{"compound": "AuIn2", "space_group": "No. 225", "method": "r2SCAN", "lattice constant a [Å]": 6.571, "experimental value": "a = 6.5 Å (C1 (fluorite or antifluorite type))"}
{"compound": "HgF2", "space_group": "Fm-3m", "method": "revTPSS", "formation energy [eV per atom]": -1.37, "experimental value": "formation enthalpy -400 kJ/mol (298 K)"}